DFT results

Formula & Symmetry & Method & Remark & Electronic thermal conductivity by Wiedemann Franz at 300 K (r2SCAN) [W/(m K)] & Bulk over shear modulus & Longitudinal sound speed [km/s] & Transverse sound speed [km/s] & Mean sound speed [km/s] & Debye temperature [K] & Minimum lattice thermal conductivity [W/(m K)] \\
\hline
Ba₂Pt & R-3m, #166 & r2SCAN+rVV10 & metallic, and in good metals electrons carry most of the heat & 33 & 2.37 & 2.04 & 1.06 & 1.18 & 100 & 0.18 \\